Simulation summary

According to ωB97X-D3(BJ), gaseous CuCp(CNMe) (name: (cyclopentadienyl)(methyl isocyanide)copper) has a shortest center-to-ligand Cu-C distance of 1.833 Å, a max. central atom-ligand distance d(Cu-C) of 2.217 Å and a C–Cu–Cp(centroid) of 180 °.

At the PBE0-D3(BJ) level, gaseous CuCp(NH3) shows a closest Cu-C separation between the central atom and its ligands of 2.176 Å, a max. Cu-C bond length (central atom to ligand) of 2.225 Å, an interatomic distance between the central copper atom and the nitrogen atom of the ligand of 1.940 Å, a q(Cu) of the central atom, IAO of 0.75 e and a QTAIM atomic charge q(Cu) at the central atom of 0.48 e.

At the ωB97X-D3(BJ) level, gaseous CuCp2 (name: bis(cyclopentadienyl)copper) shows a shortest center-to-ligand Cu-C distance of 2.109 Å, a max. central atom-ligand distance d(Cu-C) of 2.482 Å and an angle between the Cu–Cp centroid vectors of 180 °.